DFT results

LC-ωPBE-D3(BJ)/SMD//B3LYP-D4 with no outer waters and a literature proton hydration energy gives the aqueous deprotonation C$_4$H$_5$O$_6$⁻ → C$_4$H$_4$O$_6$²⁻ + H⁺ (ligand, in any protonation state: L-tartrate) (remark: the same calculation in ωB97M-V/SMD missed its lab check; the method's mean absolute error on like measurements is 3.8 log units) an acid ionization constant (pK_a) at 25 °C of 6.4.
r²SCAN-D4/SMD//B3LYP-D4 with no outer waters and a literature proton hydration energy predicts that the ionization equilibrium [Zn(H$_2$PO$_4$)(H$_2$O)$_5$]⁺ ⇌ H⁺ + [Zn(HPO$_4$)(H$_2$O)$_5$] in aqueous media (ligand, in any protonation state: phosphate) (remark: the same calculation in ωB97M-V/SMD missed its lab check; the method's mean absolute error on like measurements is 4.0 log units) has an acid ionization constant (pK_a) at 25 °C of 4.2.
PBE0-D3(BJ)/SMD//B3LYP-D4 with no outer waters and a literature proton hydration energy gives the ionization equilibrium [PdCl(H$_2$O)$_3$]⁺ ⇌ H⁺ + [PdCl(OH)(H$_2$O)$_2$] in aqueous media (remark: the same calculation in ωB97M-V/SMD missed its lab check; the method's mean absolute error on like measurements is 4.1 log units) an acid ionization constant (pK_a) at 25 °C of 2.2.
ωB97M-V/SMD//B3LYP-D4 with 12 explicit outer waters predicts that the aqueous equilibrium [AsO(OH)3] ⇌ [AsO2(OH)2]⁻ + H⁺ (remark: this method missed its lab check; the method's mean absolute error on like measurements is 1.6 log units) has an acid ionization constant (pK_a) at 25 °C of 3.7 and a standard Gibbs free energy change for the reaction at 25 °C of 21.2 kJ mol⁻¹.
ωB97M-V/C-PCM//B3LYP-D4 with no outer waters and a literature proton hydration energy predicts that the formation of neutral [Sn(HPO$_4$)(H$_2$O)$_3$] plus H$_2$O and H⁺ from the [Sn(H$_2$PO$_4$)(H$_2$O)$_4$]⁺ cation in water (ligand, in any protonation state: phosphate) (remark: the same calculation in ωB97M-V/SMD missed its lab check) has an acid ionization constant (pK_a) at 25 °C of -0.7.
r²SCAN-D4/SMD//B3LYP-D4 with 12 explicit outer waters gives the loss of H⁺ from [Ru(NO$_3$)(H$_2$O)$_5$]²⁺ to form [Ru(NO$_3$)(OH)(H$_2$O)$_4$]⁺ in aqueous solution (ligand, in any protonation state: nitrate) (remark: the same calculation in ωB97M-V/SMD missed its lab check; the method's mean absolute error on like measurements is 2.6 log units) an acid ionization constant (pK_a) at 25 °C of 1.0.
ωB97M-V/SMD//B3LYP-D4 with 12 explicit outer waters gives the formation of neutral [Ce(OH)$_4$(H$_2$O)$_2$] plus H$_2$O and H⁺ from the [Ce(OH)$_3$(H$_2$O)$_4$]⁺ cation in water (remark: this method missed its lab check; the method's mean absolute error on like measurements is 1.6 log units) an acid ionization constant (pK_a) at 25 °C of 11.6 and a standard Gibbs free energy change for the reaction at 25 °C of 66.1 kJ mol⁻¹.
r²SCAN-D4/SMD//B3LYP-D4 with no outer waters and a literature proton hydration energy gives the acid-base equilibrium [SbF$_3$(OH)]⁻ + H$_2$O ⇌ H⁺ + [SbF$_3$(OH)$_2$]²⁻ in water (remark: the same calculation in ωB97M-V/SMD missed its lab check; the method's mean absolute error on like measurements is 4.0 log units) an acid ionization constant (pK_a) at 25 °C of 19.5.